Calculated properties

CsSb2Br7 in P-1 by DFT-HSE06 → calculated minimum vertical gap between the valence and conduction bands 3.47 eV, calculated energy gap including spin-orbit interaction 3.32 eV, calculated smallest same-k valence-to-conduction gap with SOC 3.33 eV